DFT results

Compound; Space group; System; Theory; r_min(Si–Ca), charge state q = -3 [Å]; Si displacement from the ideal lattice site, charge state -3 [Å]
CaF2; Fm-3m; Si_F center; DD-RSH-CAM; 2.65; 1.03